First-principles data

Crystal  Method  Energy relative to the initial configuration [eV]
Si: silicon with 1 C, 1 O and 2 Si added, structure e57003  r²SCAN  -1.29